Computed values

With GGA-PBEsol, we obtain for an orthorhombic TiNbO4(100) slab (space group #65) (13.2 Å thick film) a mean nearest-neighbor separation of 1.908 Å, a slab thickness d between the centres of the outermost atoms of 12.79 Å and a shortest interatomic contact of 1.812 Å.